Hf(NMe2)4 adsorbed on fluorinated rutile SnO2(110), with 4.7 terminal F and 4.7 bridging F per nm², non-dissociative adsorption, θ = 0.78 nm⁻² by r2SCAN+rVV10 (remark: a lower structure may have been missed; at best metastable, as a reacted form is lower in r2SCAN+rVV10) → shortest Hf-F bond length between adsorbate and surface 2.12 angstrom, largest Δr(Hf–N) upon adsorption 0.236 angstrom, largest Δr(C–H) upon adsorption -0.013 angstrom, largest Δr(C–N) upon adsorption -0.011 angstrom
a bilayer of WSiGeN4 (N-Si-N-W-N-Ge-N from the bottom) on WSiGeN4 (N-Ge-N-W-N-Si-N from the bottom) sliding from AbBcBbA BcCaCcB to AbBcBbA CaAbAaC stacking, sites lettered from the bottom, anions in capitals by optB86b-vdW (remark: not checked against measurements; this method probably binds layers somewhat too strongly) → interlayer binding energy E_b 27.49 meV Å⁻², energy barrier for interlayer sliding 13.60 meV per unit cell, sliding energy barrier per unit area 1.796 meV Å⁻²